Simulation summary

* a free-standing (010) film of 6 cation layers cut from monoclinic (P21/c) ZrO2, with 1 H2O taken up on each face per 27 Å² cell: r2SCAN on r2SCAN+rVV10 geometries (remark: not checked against measurements; sensitive to the arrangement of H) magnitude of the vacuum-level step across the film 0.27 eV
* 2H-MoS₂ (P63/mmc) containing 2.3×10²¹ cm⁻³ substitutional Nb_Mo defects (12.5% of Mo sites), bulk layered crystal, periodic array of neutral dopants, at the undoped r2SCAN+rVV10 lattice, no spin-orbit coupling: r2SCAN on r2SCAN+rVV10 geometries (remark: not checked against measurements) doping-induced energy shift of the bottom level of the split CB edge manifold 0.083 eV, unfolded spectral weight of the lowest component of the split conduction band minimum 72 %, dopant-induced shift of the second-lowest CBM sublevel 0.156 eV, spectral weight of the second-lowest CBM-derived level 18 %
* Au substituting for Si at the Σ5 (210)[001] symmetric tilt grain boundary in diamond-cubic Si, charge 0, one solute atom per 0.99 nm²: DD-PBE0 (remark: not checked against measurements) E_seg,min (from a bulk Si substitutional site, negative if bound) -0.77 eV
* an O vacancy near the interface of HfO2/SiO2 on Si0.75Ge0.25(001) strained to Si, 2.6 Å into the amorphous SiO2 from interface 1, the upper (001) face of Si0.75Ge0.25 against SiO2, total charge +1, reaction: among the atoms of Si-H-Si, a step that breaks Si-H and forms O-H: DFT-HSE06 (remark: one path at one site in one model; not checked against measurements) energy change of the reaction (products minus reactants) 1.15 eV
* hydroxylated h-La₂O₃(0001) with 10.0 OH nm⁻², surface O atom (bonded to H and 2 La, and to Hf of the adsorbate; 0.1 Å above the adsorbate-free surface's top heavy atom) beside the adsorbed product of the step O-H* + Hf(NMe2)4 → O-Hf(NMe2)3* + HNMe2, coverage 0.83 per nm²: r2SCAN+rVV10 (remark: one of several forms of this termination; the surface is metastable, as it has a lower form; the product may have lower forms) length of the O–H bond 0.96 Å, shortest O–La bond 2.58 Å, length of the longest oxygen–lanthanum bond 2.59 Å, length of the O-Hf bond to the adsorbed species 2.21 Å
* clean α-Al₂O₃(0001), surface Al atom (bonded to 3 O, and to O of the adsorbate; 0.3 Å above the adsorbate-free surface's top heavy atom) beside reacted hexafluoroacetylacetone (enol) (split into C5HF6O2 (on Al) and H (on O)), coverage 0.73 per nm²: r2SCAN ΔSCF on r2SCAN+rVV10 geometries (remark: its lab check passed, but had no case like this; its calibration, in a metal, may not carry over; other products may be lower) Al 2p3/2 XPS peak position on a binding-energy scale zeroed at the adsorbate-free surface's vacuum level and calibrated with one measured line 78.92 eV
* oxygen vacancy near the a-SiO₂/a-InGaZnO₄ interface (model 2), 0.5 Å into the amorphous SiO2 from interface 2, at a site bonded to 1 Si + 2 Zn: HISS (remark: one site in one model; includes a wider rearrangement of the stack; not converged with the cell's size; the same calculation in HSE06 missed its lab check) effective correlation energy U for defect charge q = +1 -0.68 eV
* dissociative attachment process e + SiHClBr → H + SiClBr⁻ in the gas phase: CCSD(T)//ωB97X-D3(BJ) (remark: not checked against measurements) thermodynamic threshold (T = 0 K) 0.68 eV
* Nd substituting for Hf at the 180° domain wall on (010) in ferroelectric orthorhombic (Pca2_1) Hf₀.₅Zr₀.₅O₂, with the tetragonal pattern reversed and the polar layers in register, which is locally Pbca, cations ordered in planes that alternate along c, charge -1, defect at (0, 0, 0) of the non-polar parent's cell, one defect per 53 Å² of wall: PBEsol on r2SCAN+rVV10 geometries (remark: not checked against measurements; uncorrected for its images' field, which can attract the wall) defect–domain-wall binding energy (positive = attractive) 0.061 eV, defect energy offset between the two domains, magnitude 0.000 eV
* dried amorphous SiO2, with strained, exposed Si and 1.4 free OH per nm², O atom (in C2H3O2; bonded to C) of reacted acetic acid (split into C2H3O2 (on Si) and H (on O)), coverage 0.69 per nm²: r2SCAN+rVV10 (remark: one small patch, and a learned potential made the glass; the surface is metastable, as it has a lower form; other products may be lower) length of the O–C bond 1.21 Å, height along the surface normal, measured from the adsorbate-free slab's topmost heavy atom 0.3 Å
* interstitial-type H defect near the boundary of non-crystalline Al₂O₃ on non-crystalline InGaZnO₄, 4.7 Å into the amorphous InGaZnO4 from interface 1, bonded to 1 O at charge +1, bonded to 1 In + 1 Zn at charge -1: DFT-HSE06 (remark: one site in one model) net spin polarization N↑ − N↓ in charge state +1 0.00 μ_B, closest-neighbor bond length of the H atom, to O, charge state +1 0.988 Å, partial charge of the hydrogen atom from intrinsic atomic orbitals, charge state +1 0.37 e
* second transition state in the aqueous cleavage of the Si-N bond of Si(SiH3)2(NH2)-NHSiH3 (a cluster model of silicon-rich nitride) by acid hydrolysis with H3O⁺, 3 further explicit waters, etchant at 1 mol/L, associative path; at this point: 2 H transfers: B3LYP-D4/C-PCM Si–N_LG distance (LG: leaving group) 1.808 Å, magnitude of the unstable-mode frequency 602 cm-1
* amorphous In-Ga-Zn oxide (In:Ga:Zn = 5:1:6), Zn atom (bonded to 4 O; 3.15 Å from the defect) at an O vacancy holding one H (charge -1; as H on metal; the missing O was bonded to 1 In, 1 Ga and 1 Zn; nearest metals In at 1.7 Å, In at 2.0 Å, In at 2.3 Å, Zn at 2.3 Å and Zn at 3.7 Å): LAK on r2SCAN geometries (remark: such values missed their lab check; a learned potential made the glass; the structure isn't a minimum in HSE06; metals trap two of the electrons, and in HSE06 such forms are almost never as stable as charge +1) ⁶⁷Zn NQCC (C_Q) 42.6 MHz
* bare Ru(0001) following nitrogen adsorption, 15.9 × 10¹⁴ cm⁻² N added, 0.76 nm² cell: r2SCAN+rVV10 (remark: a rebuilt layer, which a real surface needn't reach; from a provisional projection) mean ICOHP of the intact Ru–Ru back bonds before modification, for surface Ru bonded to 1 N of the added atoms -1.50 eV, post-modification mean ICOHP of surviving Ru-Ru back bonds at surface Ru bonded to 1 added N -1.34 eV
* individual Al ad-atom on Al(111) whose topmost layer has one in four atoms replaced by In: r2SCAN+rVV10 (remark: not checked against measurements; the added element's arrangement is assumed) lowest hopping diffusion barrier 0.475 eV, barrier for replacement of a surface-layer atom by the adatom (exchange process) 0.519 eV
* pair of B and Sc atoms, each substituting for Al, at the 180° domain wall on the (213̄0) plane of wurtzite AlN, an IDB* with a kink every 2½ cells, whose step moves those kinks, charge 0, defect at (0.333, 0.667, 0) and (-0.667, -0.333, 0) of the non-polar parent's cell, one defect per 82 Å² of wall: HSE06 on r2SCAN+rVV10 geometries (remark: not checked against measurements) maximum cumulative energy rise as the domain wall passes the defect, easier direction 1.277 eV, largest overall uphill energy for the domain wall to get past the defect, harder of the two directions 1.277 eV, ΔE‡ for motion of the undefected domain wall, same area of wall 1.011 eV
* fcc copper, point defect V_Cu, in the lowest form on its migration path: DFT-PBEsol (remark: this method missed its lab check) V_rel -3.9 Å3
* reaction cyclo[CH(SiCl)CHCHCHCH]* → cyclo[CH(Si)CHCHCHCH]* + Cl* on Ni/Si-terminated NiSi(010) (axes b < a < c): rev-vdW-DF2 (remark: this method missed its lab check) forward activation barrier from the adsorbed reactant 0.43 eV
* α-AlF3(01-12) at its sixfold site, ligand transfer F* + SiCl4 → Cl* + SiFCl3, which hands Cl to a top Al atom (originally bonded to 6 F; already with 2 Cl in place of as many F), 1.92 nm² cell: r2SCAN+rVV10 (remark: not checked against measurements; other bonds change too; the ligand ends on another atom) reaction energy at infinite separation of both reactants and products 0.49 eV
* vacancy of O at the head-to-tail 90° domain wall on (101) in tetragonal PbTiO3, charge +2, defect at (0.5, 0, 0.5) of the non-polar parent's cell, one defect per 89 Å² of wall: PBEsol on r2SCAN+rVV10 geometries (remark: not checked against measurements; a lower bound) ΔE‡ for motion of the undefected domain wall, same area of wall 0.047 eV
* amorphous In-Zn oxide (In:Zn = 1:3), O atom (neighbours Zn at 1.90 Å (which has 4 O), Zn at 1.93 Å (4 O), In at 2.08 Å (5 O); 2.77 Å from the defect) at an O vacancy holding two H (charge 0; as two H on metals; the missing O was bonded to 1 In and 3 Zn; nearest metals Zn at 1.9 Å, Zn at 2.1 Å, Zn at 2.2 Å, In at 2.3 Å and Zn at 3.0 Å): r2SCAN ΔSCF (remark: not checked against measurements; a learned potential made the glass) O 1s core-level binding energy shift relative to the O average in the defect-free film -0.34 eV
* solution equilibrium [In(H₂O)₆]^3+ + C₅H₇O₂^- <=> [In(C₅H₇O₂)(H₂O)₄]^2+ + 2 H₂O with water as the solvent, ligand, in any protonation state: acetylacetonate: LC-ωPBE-D3(BJ)/SMD//B3LYP-D4 with no outer waters (remark: the same calculation in ωB97M-V/SMD missed its lab check; the method's mean absolute error on like measurements is 8.8 log units; a structure keeps a stray imaginary mode) binding constant expressed as log10 K at 25 °C 20.9
* H interstitial in low-density amorphous InGaZnO₄ (5.24 g/cm³): DFT-HSE06 (remark: a learned potential made the glass; probably too shallow; leaves out levels buried in the valence band) σ of the occupied KS level of H over sites, charge -1 0.22 eV
* an extra Y atom in amorphous SiO2, Fermi level at mid-gap: r2SCAN+rVV10 on r2SCAN geometries (remark: not checked against measurements; a learned potential made the glass) energetically favoured charge state 1 e
* polar Pca2₁ phase of HfO₂ with 3.12 cat.% Ca and compensating vacancies on 1.56% of O sites, clamped to the polar phase's (001) plane at 0% biaxial strain, in its own lowest orientation, one quasi-random Hf31CaO63 cell: DFT-PBEsol (remark: not checked against measurements) calculated E_gap (counting any defect levels) 3.6 eV
* Σ25 (534)[11-2] symmetric tilt grain boundary in bcc W: PBEsol + Landauer transport (remark: the same calculation in r2SCAN missed its lab check) area-normalized resistance 1.19 fΩ m², average probability of electron reflection 52.4 %, area-normalized Landauer conductance 0.4394 ×10¹⁵ S/m²
* gas-phase reaction WH2Cp2 → WHCp2 + H: ωB97M-V//PBE0-D3(BJ) (remark: not checked against measurements) heat of reaction, ΔH, at 298 K 304.9 kJ/mol
* antipolar orthorhombic Pbca HfO₂ with a barium cation fraction of 3.12% and a compensating oxygen-vacancy concentration of 1.56% of O sites, clamped to the polar phase's (001) plane at -2% biaxial strain, in its own lowest orientation, one quasi-random Hf31BaO63 cell: r2SCAN+rVV10 average effective coordination number of Ba 7.2, d_mean(Ba), bond length 2.617 Å, average effective coordination number of Hf 6.7, d_mean(Hf), bond length 2.129 Å, average effective coordination number of O 3.3, d_mean(O), bond length 2.128 Å
* W_In + H near the interface of amorphous Al₂O₃ on amorphous In₃GaZn₂O₈, 0.3 Å into the amorphous In3GaZn2O8 from interface 1: HISS (remark: one site in one model; the glass itself may hold the carrier; the same calculation in HSE06 missed its lab check) Fermi level above the amorphous In₃GaZn₂O₈ VBM at which charge states +4 and +2 have equal formation energy 2.90 eV
* amorphous In-Ga-Zn oxide (In:Ga:Zn = 1:2:1), H atom (neighbours Ga at 1.61 Å (which has 3 O), In at 1.92 Å (4 O); nearest O at 2.56 and 2.60 Å) at an O vacancy holding one H (charge +1; as H on metal; the missing O was bonded to 1 In, 2 Ga and 1 Zn; nearest metals Ga at 1.8 Å, Ga at 2.1 Å, In at 2.2 Å, Zn at 2.4 Å and Zn at 3.6 Å): LAK on r2SCAN geometries (remark: such values missed their lab check, which had only other elements; a learned potential made the glass) C_Q (e²qQ/h) of ²H 0.081 MHz, quadrupolar asymmetry parameter ηQ 0.30
* β-Si₃N₄(0001) covered with NH₂ (6.0 nm⁻²) and NH (6.0 nm⁻²), band of the Si-C stretch of CH2 bonded to C and Si (mixed with the skeletal bend at Si bonded to C, two Cl and N; 2 modes per cell) at the reacting site after the step N-H* + Si(nPr)Cl3 → N-Si(nPr)Cl2* + HCl, 1.5 nm² cell: r2SCAN+rVV10 (remark: not checked against measurements; the product may have lower forms) out-of-plane IR intensity per cell 2.0 km/mol
* a single F adatom on Ni(111): RPBE (remark: not checked against measurements) adatom adsorption energy, E_ads = E(slab+atom) − E(slab) − E(atom) -3.694 eV